Cl⁺ fragment ion production via e⁻ + PbCl$_{3}$ → PbCl$_{2}$ + Cl⁺ + 2e⁻ in the gas phase; B2GP-PLYP-D3(BJ)//ωB97X-D3(BJ) (remark: not checked against measurements); thermochemical threshold E$_{th}$(0 K) 13.87 eV
(100) HfF$_{4}$ surface, reaction Hf(NMe2)4* → Hf vacancy + Hf(NMe2)4(g) at a top Hf atom (originally bonded to 6 F), 1.52 nm² slab cell; r²SCAN+rVV10 (remark: not checked against measurements); energy cost of releasing the etch product from the surface into the gas phase 3.73 eV